Simulation summary

compound; symmetry; method; result
Zn5LaCa4; P4/mmm; DFT (r2SCAN); "Curie temperature 23 K; mean field temperature 60 K; Curie Weiss temperature 60 K"
EuFr2F4; I4/mmm; r2SCAN+U; "Curie temperature 1.4 K; mean field temperature 2.6 K; Curie Weiss temperature 2.6 K; magnon bandwidth 0.37 meV; spin wave stiffness 0.42 meV Å²; exchange stiffness 0.01 pJ/m"
cubic perovskite PdEuH3; -; r2SCAN+U; "Curie temperature 37 K; mean field temperature 44 K; Curie Weiss temperature 44 K; magnon bandwidth 5.7 meV"
IrTiSr3O7; I4mm; DFT (r2SCAN); Curie temperature 126 K
VMoCo6; P4/mmm; DFT (r2SCAN); "Curie temperature 283 K; spin wave stiffness 195 meV Å²; exchange stiffness 2.4 pJ/m"
Sn4Co4CaGe2; I-42m; DFT (r2SCAN); "Curie temperature 6.2 K; mean field temperature 7.1 K; Curie Weiss temperature 7.1 K"
Pt6NiSb; Fmmm; DFT (r2SCAN); "Curie temperature 95 K; mean field temperature 102 K; Curie Weiss temperature 102 K; magnon bandwidth 69 meV"
EuMgC2O6; R-3; r2SCAN+U; "Curie temperature 0.63 K; mean field temperature 0.90 K; Curie Weiss temperature 0.90 K; magnon bandwidth 0.096 meV; spin wave stiffness 0.24 meV Å²; exchange stiffness 0.01 pJ/m"
Ta6VMn5; Cmmm; DFT (r2SCAN); "Curie temperature 162 K; magnon bandwidth 206 meV"
Ti2InSr3O9; P-3m1; DFT (r2SCAN); "Curie temperature 65 K; spin wave stiffness 297 meV Å²; exchange stiffness 0.60 pJ/m"
Sc5Ga2Bi; I4/mcm; DFT (r2SCAN); "Curie temperature 187 K; mean field temperature 211 K; Curie Weiss temperature 211 K; magnon bandwidth 67 meV"
KCr2O4; P2/m; DFT (r2SCAN); "Curie temperature 223 K; mean field temperature 408 K; Curie Weiss temperature 406 K; magnon bandwidth 128 meV; spin wave stiffness 55 meV Å²; exchange stiffness 1.2 pJ/m"
Fe2La2O7; Fd-3m; DFT (r2SCAN); "Curie temperature 190 K; mean field temperature 269 K; Curie Weiss temperature 269 K; magnon bandwidth 54 meV; spin wave stiffness 70 meV Å²; exchange stiffness 1.6 pJ/m"
Eu4OBr6; P63mc; r2SCAN+U; "Curie temperature 7.0 K; mean field temperature 14 K; Curie Weiss temperature 13 K; magnon bandwidth 1.7 meV; spin wave stiffness 1.8 meV Å²; exchange stiffness 0.07 pJ/m"
Ba3Eu2Si2N6; C2/c; r2SCAN+U; "Curie temperature 21 K; mean field temperature 47 K; Curie Weiss temperature 47 K; magnon bandwidth 6.8 meV; spin wave stiffness 5.4 meV Å²; exchange stiffness 0.13 pJ/m"
EuCdO2H2Cl2; P3m1; r2SCAN+U; "Curie temperature 6.6 K; mean field temperature 13 K; Curie Weiss temperature 13 K; magnon bandwidth 1.4 meV; spin wave stiffness 1.1 meV Å²; exchange stiffness 0.02 pJ/m"
La5Si2As2; Cmce; DFT (r2SCAN); "Curie temperature 44 K; mean field temperature 60 K; Curie Weiss temperature 60 K; magnon bandwidth 50 meV"
CrSbSe; P2_13; DFT (r2SCAN); "Curie temperature 231 K; mean field temperature 306 K; Curie Weiss temperature 306 K; magnon bandwidth 75 meV; spin wave stiffness 151 meV Å²; exchange stiffness 2.8 pJ/m"
La5Si2Sb2; Cmce; DFT (r2SCAN); "Curie temperature 146 K; mean field temperature 224 K; Curie Weiss temperature 224 K; magnon bandwidth 102 meV; spin wave stiffness 273 meV Å²; exchange stiffness 0.86 pJ/m"
ZnMn2Hf3; P4/mmm; DFT (r2SCAN); "Curie temperature 943 K; mean field temperature 1270 K; Curie Weiss temperature 1270 K; magnon bandwidth 562 meV"
Ba4Ta3VO12; Im-3m; DFT (r2SCAN); "Curie temperature 317 K; mean field temperature 387 K; Curie Weiss temperature 387 K; spin wave stiffness 1190 meV Å²; exchange stiffness 3.5 pJ/m"
Pt6Ti5Hf; Cmmm; DFT (r2SCAN); "Curie temperature 152 K; Curie Weiss temperature 239 K"
Sc3Zr3FeSb2; P-62m; DFT (r2SCAN); "Curie temperature 466 K; magnon bandwidth 472 meV"
V3SrCs2F12; C2/m; r2SCAN+U; Curie temperature 39 K